Simulation summary

| Crystal | Symmetry | System | Functional | Remark | Result |
|---|---|---|---|---|---|
| C2H2 adsorbate on D0₂₃-type ZrAl3(110), Al termination | - | - | detailed balance with unit sticking on optB88-vdW//rev-vdW-DF2 | the same calculation in rev-vdW-DF2 missed its lab check on binding energies | log10 of the desorption rate constant in s⁻¹ (200 °C) -8.7; log10 of the desorption rate constant in s⁻¹ (300 °C) -4.2; log10 of the desorption rate constant in s⁻¹ (400 °C) -1.0 |
| ordered Mg0.5Zn0.5O | Pmc21 | ruthenium interstitial defect (Ru_i), alloy with an ordered atomic arrangement | DD-RSH-CAM | a lower state may be missing; less sure for a partly filled d or f shell; the host's gap may be too wide; this method missed its lab check | transition level above valence band (+4/+3) 1.49 eV; transition level below conduction band (+4/+3) 4.24 eV; transition level above valence band (+3/+2) 2.39 eV; transition level below conduction band (+3/+2) 3.34 eV |